First-principles data

Formula & Symmetry & Method & Remark & Result \\
\hline
CuZnW2O8 & P1 & r²SCAN and HSE06 & signs depend on the cell's orientation & d11 -5.1 pC/N; d12 2.1 pC/N; d13 -6.3 pC/N; d14 -10.8 pC/N; d15 -18.6 pC/N; d16 -2.5 pC/N \\
Ba3P4 & Fdd2 & r²SCAN+rVV10 and r²SCAN & signs depend on the cell's orientation & d15 -1.7 pC/N; d24 0.0 pC/N; d31 1.9 pC/N; d32 -0.6 pC/N; d33 1.8 pC/N \\
MnGa2TeSe3 & P1 & r²SCAN+rVV10 and PBEsol+U & signs depend on the cell's orientation & d21 -0.3 pC/N; d22 0.8 pC/N; d23 -0.3 pC/N; d24 0.6 pC/N; d25 -1.5 pC/N; d26 1.2 pC/N \\
CuAu-ordered InAlAs2 & P-4m2 & r²SCAN+rVV10 and r²SCAN & signs depend on the cell's orientation & d15 0.8 pC/N; d31 0.3 pC/N \\